First-principles data

Task: estimate the DFT (r2SCAN) result for Cl substituting for Cu at the (211) twin boundary in θ-CuAl2 (substituting for Cu 4.0 Å from the boundary plane, one solute atom per 0.74 nm²) (remark: not checked against measurements; may depend strongly on the coverage; the solute relaxes over 1 Å off that site).
Answer: segregation energy from its most stable form, off the lattice sites beside an empty Cu site, in bulk CuAl2 (negative if bound) 0.42 eV